Computed values

formula  symmetry  case  theory  remark  result
CsGdS2  R-3m  -  optPBE-vdW  -  largest spin moment on one atom 6.757 μB
Mo2TaVW4  P-4m2  Zr-for-Ta substitution, substituted fraction x = 1/4  AM05  doubtful: it includes the strain energy of another functional's geometry  substitution energy 0.66 eV
Ge2Ru3Sc3Si  P-62m  neutral Sc vacancy, relative to the pure elements, supercell of 27 atoms  DFT-HSE06  doubtful: it includes the strain energy of another functional's geometry  formation energy 4.35 eV
C2SbSnZr4  P-6m2  (11-20) surface, 5.1 Å thick film  MS0  doubtful: it includes the strain energy of another functional's geometry  surface energy 1.85 J/m²
AsBa3Sr  R-3m  K-for-Ba substitution, substituted fraction x = 1/21  DFT-HSE06  -  density of states within about 0.4 eV of the Fermi level 0.869 states/eV per atom
Ca2RuSi2  C2/m  (010) surface, 8.5 Å thick film  optPBE-vdW  doubtful: it includes the strain energy of another functional's geometry  surface energy 1.29 J/m²
CaGeRhSi2  I4mm  -  DFT-r2SCAN  -  lattice constant a 4.181 Å; lattice constant c 10.19 Å
Ca5Pt2  C2/c  (001) surface, 11.2 Å thick film  DFT-HSE06  -  calculated band gap 0.00 eV
Nb5Te4  I4/m  -  rev-vdW-DF2  -  density of states within about 0.4 eV of the Fermi level 0.643 states/eV per atom
B2Rh5Sc2V  P4/mbm  neutral Rh vacancy (4-fold site), relative to the pure elements, supercell of 40 atoms  r2SCAN+rVV10  -  formation energy 2.78 eV
Hf5NiRu4  P4/mmm  -  r2SCAN+rVV10  doubtful: it includes the strain energy of another functional's geometry  formation energy -0.75 eV per atom
BeHg3Te4  I-42m  (100) surface, 9.4 Å thick film  DFT-r2SCAN  -  calculated smallest direct gap 0.875 eV